First-principles data

We ran r2SCAN meta-GGA on a Sc substitutional on Si paired with a P substitutional on C (Sc_Si–P_C) in 4H-CSi (P6_3mc, no. 186) (4H polytype, charge 0, C3v symmetry, atom: the defect's P, with 3 Si and 1 Sc as neighbours) and found that its ωE (stiffest axis, all other atoms clamped) is 464 cm-1, its Einstein wavenumber along the intermediate principal axis (all other atoms fixed) is 462 cm-1 and its Einstein wavenumber along the softest principal axis (all other atoms fixed) is 437 cm-1.